Relaxed structures from a DFT study of the aqueous cleavage of the Si-O bond of Si(OSiH3)2(OH)-OH (a cluster model of SiO2) by HF with HCl; 3 further explicit waters, its parts already together

They can include metastable forms and fragments. Learned potentials proposed many of the starting structures.

The reactants' complex (1 Cl, 1 F, 16 H, 7 O and 3 Si atoms, singlet), relaxed in B3LYP-D4 in a continuum of water:
28
pbc="F F F"
O 0.735 1.489 1.179
Si -0.236 1.328 -0.139
O 0.591 1.44 -1.519
Si 1.862 1.022 -2.486
O -1.387 2.455 -0.106
Si -2.305 3.587 -0.885
O -0.839 -0.189 -0.059
F 2.36 -2.131 0.955
Cl -1.671 -1.507 2.588
O 1.309 -0.744 2.544
O 0.491 -2.402 -0.647
O -1.075 -3.92 0.669
H 1.078 2.357 1.441
H 2.109 2.142 -3.42
H 1.514 -0.204 -3.241
H 3.061 0.776 -1.65
H -1.63 3.996 -2.139
H -3.631 3.004 -1.19
H -2.458 4.751 0.016
H 0.005 -1.526 -0.563
H 0.372 -1.071 2.658
H -1.22 -0.536 0.792
H 1.836 -1.43 1.784
H 1.208 0.147 2.109
H -0.139 -3.083 -0.187
H 1.312 -2.314 -0.028
H -1.375 -3.255 1.336
H -1.877 -4.181 0.187

The products' complex (1 Cl, 1 F, 16 H, 7 O and 3 Si atoms, singlet), relaxed in B3LYP-D4 in a continuum of water:
28
pbc="F F F"
O -1.607 -0.673 0.101
Si -1.791 0.414 1.291
O -1.405 1.902 0.826
Si -0.469 3.027 0.06
O -0.973 -0.075 2.583
Si 0.412 -0.162 3.48
O -1.54 0.104 -2.36
F -3.337 0.456 1.721
Cl 1.48 0.149 -3.141
O 0.702 -2.79 -2.416
O 0.569 -2.141 0.047
O 2.239 -0.225 -0.136
H -1.625 -0.357 -0.868
H 0.951 2.611 0.125
H -0.656 4.319 0.756
H -0.903 3.137 -1.351
H 0.866 -1.57 3.508
H 1.45 0.696 2.861
H 0.109 0.306 4.851
H -1.915 0.989 -2.49
H 2.053 0.023 -1.076
H -0.317 -1.666 0.12
H 1.411 -3.418 -2.63
H 1.996 0.555 0.389
H 1.271 -1.379 0.069
H 0.615 -2.498 -0.923
H 1.002 -1.918 -2.778
H -0.589 0.184 -2.62

An intermediate (1 Cl, 1 F, 16 H, 7 O and 3 Si atoms, singlet), relaxed in B3LYP-D4 in a continuum of water:
28
pbc="F F F"
O 1.436 0.26 -0.113
Si 0.419 -0.774 0.737
O 0.109 -0.458 2.322
Si 0.775 -0.878 3.771
O -0.422 -1.92 -0.094
Si -0.166 -3.482 -0.555
O -0.995 0.391 0.33
F 1.714 -1.831 1.09
Cl -0.958 3.273 1.309
O -1.79 0.461 -2.207
O 1.073 2.707 -0.791
O -0.178 2.549 -2.984
H 2.365 -0.017 -0.134
H 0.698 -2.343 3.983
H -0.009 -0.189 4.822
H 2.19 -0.441 3.849
H -1.346 -3.896 -1.349
H -0.033 -4.368 0.626
H 1.052 -3.593 -1.395
H -1.001 1.32 0.701
H 0.41 3.019 -0.089
H -1.304 0.426 -0.622
H -1.581 -0.375 -2.656
H -2.752 0.565 -2.298
H 1.265 1.731 -0.552
H 0.565 2.693 -1.702
H -0.701 3.34 -3.191
H -0.833 1.83 -2.806

An intermediate (1 Cl, 1 F, 16 H, 7 O and 3 Si atoms, singlet), relaxed in B3LYP-D4 in a continuum of water:
28
pbc="F F F"
O 0.129 -0.354 -1.599
Si 1.112 -0.205 -0.216
O 1.948 1.206 0.055
Si 3.416 1.831 -0.35
O -0.281 0.432 0.65
Si -0.451 1.979 1.219
O 1.239 -1.487 0.861
F 2.425 -0.845 -1.147
Cl -4.044 -1.329 -1.252
O -0.808 -3.109 1.612
O -2.256 -1.089 1.147
O -2.047 0.702 -2.026
H -1.081 0.245 -1.847
H 3.487 3.184 0.252
H 4.519 1.001 0.191
H 3.563 1.947 -1.821
H -0.323 2.991 0.145
H -1.832 2.046 1.762
H 0.496 2.284 2.317
H 1.978 -2.078 0.649
H -2.124 0.914 -2.974
H -2.853 -1.209 0.342
H -0.751 -3.336 2.554
H 0.561 -0.714 -2.389
H -1.481 -0.446 0.899
H -1.784 -1.986 1.362
H 0.012 -2.589 1.409
H -2.77 0.014 -1.805

An intermediate (1 Cl, 1 F, 16 H, 7 O and 3 Si atoms, singlet), relaxed in B3LYP-D4 in a continuum of water:
28
pbc="F F F"
O 0.786 -0.021 0.794
Si -0.347 -1.051 -0.294
O 0.856 -2.173 -0.33
Si 1.108 -3.624 -1.073
O -1.428 -0.988 0.946
Si -2.967 -1.519 1.209
O -0.32 0.208 -1.407
F -1.383 -1.974 -1.29
Cl 3.558 0.74 -0.209
O 0.467 3.922 -0.076
O 1.353 2.142 -1.638
O -0.279 2.155 1.892
H 0.399 0.801 1.214
H 0.108 -4.625 -0.63
H 2.463 -4.079 -0.683
H 1.044 -3.482 -2.548
H -3.034 -2.999 1.145
H -3.351 -1.069 2.567
H -3.904 -0.939 0.217
H -0.835 0.044 -2.213
H 0.653 1.398 -1.583
H 1.714 0.185 0.484
H 0.188 3.39 0.71
H 1.152 4.529 0.246
H 2.183 1.746 -1.208
H 1.022 2.909 -1.013
H -1.242 2.056 1.974
H 0.037 2.319 2.796
